Task: estimate the one-shot HSE06 on r2SCAN+rVV10 orbitals and geometries result for an unsupported (101) nanosheet comprising 12 cationic layers of m-ZrO2 (P21/c) (unpassivated) (remark: not checked against measurements; the k-mesh can miss a band edge).
Answer: E_vac − E_CBM(bulk) averaged over both faces 1.58 eV

Task: estimate the one-shot HSE06 on r2SCAN+rVV10 orbitals and geometries result for an unsupported (001) nanosheet comprising 8 cationic layers of m-Hf0.5Zr0.5O2 (P21/c) (cations ordered in alternating Hf and Zr planes, 2 H2O per surface, in-plane cell area 27 Å²) (remark: not checked against measurements; sensitive to the arrangement of H; the k-mesh can miss a band edge).
Answer: EA (bulk band edge, higher-vacuum-level surface) 1.71 eV and electron affinity χ of the lower-E_vac face, referenced to the bulk conduction band minimum 1.40 eV

Task: estimate the HSE06 on r2SCAN+rVV10 geometries result for an unsupported (010) nanosheet comprising 7 cationic layers of orthorhombic Pca21-HfO2 (bulk P ∥ c, clean slab) (remark: not checked against measurements; the k-mesh can miss a band edge).
Answer: EA (bulk band edge, higher-vacuum-level surface) 2.38 eV and electron affinity χ of the lower-E_vac face, referenced to the bulk conduction band minimum 2.15 eV